First-principles data

HSE06 hybrid DFT gives interstitial F in bixbyite In2O3 (space group Ia-3) (charge 0, spin 1/2, about C1 symmetry, nucleus: O with 3 In at 2.11 to 2.27 Å and 1 F at 2.26 Å, with the most spin) a ¹⁷O principal hyperfine coupling constant (smallest in magnitude) of 78.0 MHz, a ¹⁷O principal hyperfine coupling constant (middle by magnitude) of 78.6 MHz, a ¹⁷O principal hyperfine coupling constant (largest in magnitude) of -310 MHz and a core correction A1c to the ¹⁷O Fermi-contact hyperfine coupling of 112 MHz.
DD-PBE0 gives N_O in amorphous In-Ga-Zn-O (In:Ga:Zn = 5:1:3) (O site, pre-defect nearest-neighbor distances 2.07 Å (In), 2.15 Å (Zn), 2.23 Å (In), 2.34 Å (In)) (remark: a learned potential made the glass; not checked against measurements, and a related check on crystals missed; one site in one model; may include the glass's own relaxation) a charge-state transition level (1+/1-) under the CBM of 0.74 eV and a charge-state transition level (1+/1-) referenced to the VBM of 2.23 eV.
HSE06 on r2SCAN+rVV10 geometries gives La-doped anatase TiO2 with 4 La substituting for Ti and 2 oxygen vacancies per 8 formula units (space group P21/c, lowest-energy configuration sampled, fully relaxed at zero pressure) (remark: not checked against measurements; the anatase cell is probably only metastable; the anatase cell is partly reconstructed) a calculated band gap of 5.81 eV.
B2GP-PLYP-D3(BJ)//ωB97X-D3(BJ) gives OH⁻ formation from gaseous WCl3(OH) by electron-induced ion-pair dissociation, leaving WCl3⁺ (remark: not checked against measurements; a ground state's spin is unsure) a thermochemical threshold at 0 K of 10.63 eV.
r2SCAN meta-GGA predicts that an O atom (bonded to 1 In, 2 Ga and 1 Zn; 2.93 Å from the defect) at an O vacancy holding one H (charge -1; as H on metal; the missing O was bonded to 3 In; nearest metals In at 1.9 Å, In at 1.9 Å, In at 2.0 Å, Zn at 2.9 Å and Ga at 3.5 Å) in amorphous InGaZnO4 (cooled at 3 K/ps) (remark: not checked against measurements; a learned potential made the glass; metals trap two of the electrons, and in HSE06 such forms are almost never as stable as charge +1; includes a lasting rearrangement of the glass; without the cell's charged background, about 0.2 eV higher per unit of positive charge; with the core hole its sign may differ) has an O 1s XPS binding energy shift (initial-state approximation) referenced to the mean of all O sites in the defect-free film of 0.14 eV and a defect-induced initial-state shift in the O 1s binding energy of the same atom of 0.06 eV.
B2GP-PLYP-D3(BJ)//ωB97X-D3(BJ) predicts that the gas-phase dissociative electron attachment e⁻ + Ir(chd) → Ir⁻ + chd (chd: 1,3-cyclohexadiene) (remark: not checked against measurements) has a thermochemical threshold at 0 K of 1.08 eV.
scalar-relativistic MP2 predicts that a two-atom system of uncharged N and P in free space (zero of energy at infinitely separated atoms, lowest electronic state obtained) (remark: not checked against measurements) has an interatomic potential at 0.1 Å of 7977.6 eV, an interatomic potential at 0.125 Å of 5607.5 eV, an interatomic potential at 0.15 Å of 4151.7 eV, an interatomic potential at 0.2 Å of 2516.5 eV, an interatomic potential at 0.25 Å of 1632.4 eV and an interatomic potential at 0.3 Å of 1093.6 eV.
HSE06 (partly with r2SCAN force constants) + T-matrix and Boltzmann transport predicts that Ta_Al in alpha-aluminium oxide (space group R-3c, No. 167) ([defect] = 1×10²⁰ cm⁻³, q = +2, ignoring scattering from mobile carriers) (remark: the same calculation in r2SCAN missed its lab check on dopants that give free carriers; the defect's scattering is probably a little low) has an average phonon-defect scattering rate at 2 THz due to force-constant changes only of 0.47 ns⁻¹, an average phonon-defect scattering rate at 3 THz due to force-constant changes only of 2.6 ns⁻¹, an average phonon-defect scattering rate at 4 THz due to force-constant changes only of 9.9 ns⁻¹, an average phonon-defect scattering rate at 6 THz due to force-constant changes only of 110 ns⁻¹, an average phonon-defect scattering rate at 8 THz due to force-constant changes only of 150 ns⁻¹ and an average phonon-defect scattering rate at 12 THz due to force-constant changes only of 170 ns⁻¹.
ωB97M-V//ωB97X-D3(BJ) gives gaseous BH3(PH3) (name: trihydrido(phosphine)boron) a H 1s character of the vertically ionized orbital of 53 %, a B 2p character of the vertically ionized orbital of 36 %, a P 3p character of the vertically ionized orbital of 4 %, a proportion of the orbital losing an electron on vertical ionization that is not described by the free atoms' occupied shells of 6 % and a root-mean-square (RMS) radius of the orbital from which the electron is removed in vertical ionization of 1.5 Å.
DD-PBE0 on r2SCAN+rVV10 geometries gives a periodically repeated stack of (001)-oriented TiO2 and ZrO2 layers on a common anatase lattice (3/1 cation-layer sequence, zero stress, sp. gr. C2) (remark: not checked against measurements; its symmetry isn't settled) a calculated band gap of 3.68 eV.
RPBE ΔSCF on r2SCAN+rVV10 geometries predicts that a Ge atom (bonded to 3 H, and to 2 Ni of the surface) of intact adsorbed GeH4 on clean NiSi(010) slab (Miller indices referred to the Pnma cell with b shortest) (at a coverage of 0.89/nm²) (remark: not checked against measurements; the thin slab distorts; the surface is metastable, as it has a lower form; partly dissociated, with a bond stretched by over 18%; a 3p hole stands in for the 3d one; at best metastable, as a reacted form is lower) has a Ge 3d5/2 binding energy shift relative to Ge bonded to 4 H in gas-phase GeH4, with the work function of the adsorbate-free surface added of -2.37 eV.
ωB97X-D3(BJ) predicts that gaseous GeCl2(NHMe2) (name: dichloro(dimethylamine)germanium) has a Ge Hirshfeld charge of 0.22 e, a Hirshfeld atomic charge of each Cl of -0.26 e and a Hirshfeld charge on the dimethylamine ligand of 0.30 e.